DFT results

Formula & Symmetry & System & Functional & a [Å] & Lattice parameter b [Å] & Lattice parameter c [Å] & ⟨d⟩ from the doped site to its 10 NNs [Å] & Relative change in volume per atom [%] \\
\hline
Sc2PdZn5 & P21/m & Zr substituting for Sc (10-fold site), 1 in 8 & r2SCAN meta-GGA & 3.534 & 9.045 & 8.546 & 2.856 & 0.041 \\